First-principles data

Compound; Space group; Method; Result
spinel ZnCo2S4; -; r²SCAN; bulk modulus K 117 GPa
Rb3NpF8; I4/mmm; r²SCAN; "first-neighbor distance r(Np–F) 2.19 Å; first-neighbor distance r(Rb–F) 2.83 Å"
SnP2S6; R3; r2SCAN+rVV10; "stiffness matrix element C11 86.8 GPa; stiffness matrix element C12 20.4 GPa; stiffness matrix element C13 2.3 GPa; stiffness matrix element C33 31.9 GPa; stiffness matrix element C44 7.3 GPa; stiffness matrix element C14 -0.4 GPa"
La4Ru2Ag3; C2/c; r²SCAN; (ρλ)_max (worst transport axis) 41.1 ×10⁻¹⁶ Ω m²